Calculated properties

- O vacancy with added F near the Al₂O₃/In₀.₅Ga₀.₅As(110) interface, at a depth of 0.3 Å in a-Al₂O₃ from interface 1, its boundary with the upper In₀.₅Ga₀.₅As(110) surface: r2SCAN (remark: one site in one model; shallow levels aren't counted) stable charge state across the In₀.₅Ga₀.₅As band gap 1 e